AlPO₄ (aluminium orthophosphate) (C222₁, No. 20); G₀W₀@r2SCAN, before the exciton; one-shot GW bandgap before subtracting the exciton binding energy 9.58 eV
Tl₂MgSiSe₄ (Cm, No. 8); G₀W₀@r2SCAN, before the exciton; one-shot GW bandgap before subtracting the exciton binding energy 2.62 eV
NaGaOSe (P6₃/m, No. 176); G₀W₀@r2SCAN, before the exciton; one-shot GW bandgap before subtracting the exciton binding energy 4.75 eV